Simulation summary

orthorhombic Pd4Si (Cmmm, no. 65), (131) surface / DFT (r2SCAN) / electron work function: 4.97 eV